Calculated properties

PW91 predicts that Zn2FeRu (P4/mmm) (external pressure of 6 GPa) (remark: doubtful) has a magnetic moment of 0.79 μ_B/atom.

DFT (PBEsol) predicts that Fe2CoPt (Pmmm) (on the lattice of Fe2CoCu) has a magnetic moment of 1.38 μ_B/atom.